| Crystal | Space group | Theory | E_f [eV per atom] |
|---|---|---|---|
| rhombohedral Nb2V3Mn | R-3m | r²SCAN | -0.11 |
| Hf2Ni9Zn | P4/mmm | r²SCAN | -0.36 |